{"compound": "O vacancy in the vicinity of the a-SiO2/a-Al2O3 interface", "system": "5.2 Å deep in the a-Al2O3 layer measured from interface 1, bonded to 4 Al", "method": "HISS", "remark": "one site in one model; a nearby site is lower; a lower state of another sort isn't counted; includes a wider rearrangement of the stack; a lower structure may be missing; the same calculation in HSE06 missed its lab check", "Fermi level above the amorphous Al2O3 VBM at which charge states +2 and 0 have equal formation energy [eV]": 4.97}